Simulation summary

[r2SCAN+rVV10] C9H13N3OSSn (space group P21, monoclinic): hole effective mass along [010] = 2.1 m_0, hole mass 5° off [101] = 28 m_0
[r2SCAN+U+rVV10] Mn3PdO8 (manganese palladium oxide) (space group R-3m, rhombohedral): mh (∥ ab) = 3.7 m_0, effective hole mass along the crystallographic c axis = 4.5 m_0
[r2SCAN+rVV10] TlSrSeBr (space group R3m): mh (∥ ab) = 1.4 m_0, effective hole mass along the crystallographic c axis = 0.49 m_0
[DFT (r2SCAN)] AgCuAl2Se4 (space group I-42m): mh (∥ ab) = 1.0 m_0, effective hole mass along the crystallographic c axis = 0.96 m_0
[DFT (r2SCAN)] Ba2NbN3 (barium niobium nitride) (space group C2/c, monoclinic): hole band mass in a direction inclined at 30° to [100] = 2.0 m_0, hole effective mass at 30° from the c* axis = 3.3 m_0, hole effective mass along [010] = 6.1 m_0
[r2SCAN+rVV10] NaReCl6 (space group C2/m): hole mass 3° off the c-axis = 3.2 m_0, hole effective mass along [010] = 7.8 m_0, m* of holes at 3° from the normal to (100) = 14 m_0
[DFT (r2SCAN)] Au2InGaO6 (gold indium gallium oxide) (space group C2/c, monoclinic): hole effective mass along [010] = 0.88 m_0, hole mass 11° off [10−1] = 6.2 m_0, hole mass 29° off [101] = 20 m_0
[r2SCAN+rVV10] RbEuCl3 (rubidium europium chloride) (space group R3c, rhombohedral): mh (∥ ab) = 33 m_0, effective hole mass along the crystallographic c axis = 31 m_0